[HSE06] YSnSb2 (P4/mmm): electronic density of states near the Fermi level (within about 0.4 eV) = 0.403 states/eV per atom